Simulation summary

Y2TeSe (P4mm, no. 99) by PBEsol => mean density of states in a window of roughly ±0.2 eV centred on EF 0.479 states/eV per atom, average Fermi velocity 5.618 10⁵ m/s
Pt5Ir4(110) (I4/mmm, no. 139), film thickness 11.7 Å by r2SCAN+SOC => mean density of states in a window of roughly ±0.2 eV centred on EF 1.379 states/eV per atom
Ni3Fe2Mn(010) (Amm2, no. 38), film thickness 3.4 Å by r2SCAN => mean density of states in a window of roughly ±0.2 eV centred on EF 0.604 states/eV per atom, spin polarisation near the Fermi level -51.63 %, highest spin moment of any atom 4.063 μB
SnNiRhHf (F-43m, no. 216) by PBEsol => mean density of states in a window of roughly ±0.2 eV centred on EF 0.671 states/eV per atom, average Fermi velocity 3.353 10⁵ m/s, Hill shear modulus 35.34 GPa, modulus of elasticity (Hill average) 99.64 GPa, elastic constant C11 200.6 GPa, elastic constant C12 175.1 GPa
PtCoSe4 (P2/m, no. 10) by optPBE-vdW => mean density of states in a window of roughly ±0.2 eV centred on EF 0.381 states/eV per atom, Hill shear modulus 28.34 GPa, modulus of elasticity (Hill average) 72.49 GPa, νH 0.279
AgAu8, film with its surfaces parallel to the (110) planes, slab thickness ca. 12 Å, Miller indices {100} in the underlying cubic lattice, Pt substitution at the outermost Au positions by mBEEF => mean density of states in a window of roughly ±0.2 eV centred on EF 0.769 states/eV per atom
Zr2Ni2In (Cmmm) by WC => mean density of states in a window of roughly ±0.2 eV centred on EF 0.713 states/eV per atom
PtRhMnMg(110) (F-43m, no. 216), film thickness 8.6 Å by PBEsol => mean density of states in a window of roughly ±0.2 eV centred on EF 0.731 states/eV per atom, spin polarisation near the Fermi level 34.62 %, highest spin moment of any atom 3.828 μB
Co4LaCaGe4(101) (P4/mmm, no. 123), film thickness 14.8 Å by r2SCAN-L => mean density of states in a window of roughly ±0.2 eV centred on EF 0.604 states/eV per atom
Fe2Co (P-6m2), (11-20) surface, 3.6 Å film by r2SCAN => mean density of states in a window of roughly ±0.2 eV centred on EF 0.669 states/eV per atom, spin polarisation near the Fermi level -60.14 %, highest spin moment of any atom 3.234 μB
Pd2Ta(001) (I4/mmm, no. 139), film thickness 12.5 Å by LDA => mean density of states in a window of roughly ±0.2 eV centred on EF 0.719 states/eV per atom
Zn2Ag2La(100) (I4/mmm, no. 139), film thickness 8.5 Å by PBEsol (remark: doubtful) => mean density of states in a window of roughly ±0.2 eV centred on EF 0.615 states/eV per atom
PdMgCa(001) (Pnma, no. 62), film thickness 12.6 Å by r2SCAN+SOC => mean density of states in a window of roughly ±0.2 eV centred on EF 0.393 states/eV per atom
Hf3Cu (P4/mmm), (110) surface, 4.4 Å film by rev-vdW-DF2 => mean density of states in a window of roughly ±0.2 eV centred on EF 1.058 states/eV per atom
CrPtNi3 (C2/m), (010) surface, 7.2 Å film by HSE06 => mean density of states in a window of roughly ±0.2 eV centred on EF 0.741 states/eV per atom
MgNiSi (Pnma), (110) surface, 10.1 Å film by r2SCAN => mean density of states in a window of roughly ±0.2 eV centred on EF 0.449 states/eV per atom
FePdTe2 (P-3m1, no. 164) by r2SCAN => mean density of states in a window of roughly ±0.2 eV centred on EF 0.613 states/eV per atom, average Fermi velocity 5.249 10⁵ m/s, spin polarisation near the Fermi level -22.13 %, highest spin moment of any atom 3.072 μB
Mg3CaSr2, film with its surfaces parallel to the (110) planes, ca. 9 Å thick, in the ordered crystal's own setting, outermost Ca sites occupied by Y by EV93 => mean density of states in a window of roughly ±0.2 eV centred on EF 1.221 states/eV per atom
Al3Rh2Fe(110) (P4/mmm, no. 123), film thickness 8.3 Å by HSE06 => mean density of states in a window of roughly ±0.2 eV centred on EF 0.318 states/eV per atom, spin polarisation near the Fermi level -17.22 %, highest spin moment of any atom 2.788 μB
InZr5(100) (Cmmm, no. 65), film thickness 6.6 Å by HSE06 => mean density of states in a window of roughly ±0.2 eV centred on EF 0.926 states/eV per atom
TlOsOCl4 (C2/m, no. 12), freestanding sheet, 2-layer by mBEEF => mean density of states in a window of roughly ±0.2 eV centred on EF 0.470 states/eV per atom
MoZr2Si6(001) (C222, no. 21), film thickness 13.4 Å by PBEsol => mean density of states in a window of roughly ±0.2 eV centred on EF 0.451 states/eV per atom
AlGaAs2 (P-3m1, no. 164) by LDA => mean density of states in a window of roughly ±0.2 eV centred on EF 0.382 states/eV per atom, average Fermi velocity 7.130 10⁵ m/s
Ni2PdCo3(11-20) (P3m1, no. 156), film thickness 5.1 Å by r2SCAN => mean density of states in a window of roughly ±0.2 eV centred on EF 0.894 states/eV per atom, spin polarisation near the Fermi level -61.26 %, highest spin moment of any atom 2.150 μB
Zn5Pd6Fe(100) (C2/m, no. 12), film thickness 13.0 Å by r2SCAN => mean density of states in a window of roughly ±0.2 eV centred on EF 0.381 states/eV per atom, spin polarisation near the Fermi level -31.55 %, highest spin moment of any atom 3.386 μB
MoWTa4(110) (P4/mmm, no. 123), film thickness 9.1 Å by N12 => mean density of states in a window of roughly ±0.2 eV centred on EF 0.904 states/eV per atom
PtFe8 (I4/mmm, no. 139) by PBEsol => mean density of states in a window of roughly ±0.2 eV centred on EF 0.883 states/eV per atom, spin polarisation near the Fermi level 12.32 %, Hill shear modulus 86.49 GPa, modulus of elasticity (Hill average) 224.2 GPa, elastic constant C11 254.7 GPa, elastic constant C12 147.1 GPa
GaY2Si2(100) (Immm, no. 71), film thickness 8.0 Å by SCAN+rVV10 => mean density of states in a window of roughly ±0.2 eV centred on EF 0.521 states/eV per atom
In2ZnLa3(110) (P4/mmm, no. 123), film thickness 10.6 Å by WC => mean density of states in a window of roughly ±0.2 eV centred on EF 0.867 states/eV per atom
BaZn2Al (R-3m), (11-20) surface, 4.4 Å film by HSE12s => mean density of states in a window of roughly ±0.2 eV centred on EF 0.446 states/eV per atom
SrIn8 (I4/mmm), (100) surface, 9.8 Å film by PBEsol (remark: doubtful: the cells may differ in a second way, such as a distortion that only some of them made, so their differences needn't come from the stated change) => mean density of states in a window of roughly ±0.2 eV centred on EF 0.502 states/eV per atom
Al4PtCa(110) (Cmcm, no. 63), film thickness 4.0 Å by MS0 (remark: doubtful) => mean density of states in a window of roughly ±0.2 eV centred on EF 0.512 states/eV per atom